Calculated properties

Crystal  Symmetry  Case  measured  Method  Remark  Surface formation energy [J m⁻²]
Sb₂SeTe₂  Cm  (010) facet, film 4.2 angstroms in thickness  -  PBE  -  0.1
lithium gallate (LiGaO₂)  P4/mmm  (110) facet, film 8.5 angstroms in thickness  -  RPBE+D3  doubtful: it includes the strain energy of another functional's geometry  0.5
CoNiCu  C2/m  (100) surface, 6.1 Å film  -  PBE  doubtful: it includes the strain energy of another functional's geometry  2.2
aluminum antimonide (AlSb)  Cmcm  (110) facet, film 16.7 angstroms in thickness  -  PBEsol  -  0.5
ordered CdSe₀.₅Te₀.₅  P3m1  (112̄0) facet, film 6.8 angstroms in thickness  -  PBE+D3  doubtful: it includes the strain energy of another functional's geometry  0.3
rhodium silicide (RhSi)  P2₁/c  (001) facet, film 10.2 angstroms in thickness  -  PBEsol  doubtful: it includes the strain energy of another functional's geometry  1.7
AuCo₃  Pm3̄m  (111) facet, film 8.4 angstroms in thickness  -  PBEsol  -  1.8
orthorhombic TiNiSi  Pnma  (010) surface, 7.3 Å film  -  PBEsol  -  2.8
Ga₃AsSb₂  Imm2  (010) facet, film 12.7 angstroms in thickness  -  r2SCAN  -  0.6
FeB-type hafnium monosilicide  -  (010) facet, film 7.5 angstroms in thickness  -  PET-OMat-S (machine-learned potential)  -  1.8
In₂GaNAs₂  I4̄m2  (100) facet, film 4.0 angstroms in thickness  -  PBE+D3(BJ)  doubtful: it includes the strain energy of another functional's geometry  0.7
Al₄P₂AsSb  R3m  (112̄0) facet, film 8.1 angstroms in thickness  -  r²SCAN+D3(BJ)  doubtful: it includes the strain energy of another functional's geometry  0.9
W₂TaSi₆  C2/m  (100) facet, film 15.8 angstroms in thickness  -  r²SCAN+SOC  doubtful: it includes the strain energy of another functional's geometry  2.4
MoNbN₂  P6₃/mmc  (112̄0) facet, film 7.2 angstroms in thickness  -  MACE-MPA-0 (machine-learned potential)  -  2.2
ZnGeN2  R3m  (11-20) surface, 4.8 Å film  -  LDA  doubtful: it includes the strain energy of another functional's geometry  1.7
galena (lead sulfide)  -  (001) facet, film 8.8 angstroms in thickness  -  revPBE  doubtful: it includes the strain energy of another functional's geometry  0.1
Mg₂AsI  R3m  (112̄0) facet, film 6.7 angstroms in thickness  -  PET-OMat-S (machine-learned potential)  -  0.3
bcc potassium  -  (111) facet, film 12.0 angstroms in thickness  K (bcc, Im-3m): mean surface energy 0.149 J/m²  PBEsol  -  0.1
PbCdPt  F4̄3m  (110) facet, film 11.5 angstroms in thickness  -  MACE-MPA-0 (machine-learned potential)  -  0.5
NiPtGe  Pmmn  (100) facet, film 7.0 angstroms in thickness  -  r2SCAN  doubtful: it includes the strain energy of another functional's geometry  1.3
WTiGe₂Si₂  F222  (110) facet, film 8.2 angstroms in thickness  -  SevenNet-0 (machine-learned potential)  -  1.4
ordered Hf₀.₅Ti₀.₅Si  Pmn2₁  (100) facet, film 5.5 angstroms in thickness  -  optB88-vdW  doubtful: it includes the strain energy of another functional's geometry  2.0
ordered Mg₀.₇₅Zn₀.₂₅S  P6̄m2  (112̄0) facet, film 6.3 angstroms in thickness  -  MACE-MPA-0 (machine-learned potential)  -  0.5
ordered Sc₀.₇₅Al₀.₂₅N  R3̄m  (112̄0) facet, film 6.2 angstroms in thickness  -  r²SCAN+D3(BJ)-ATM  -  2.9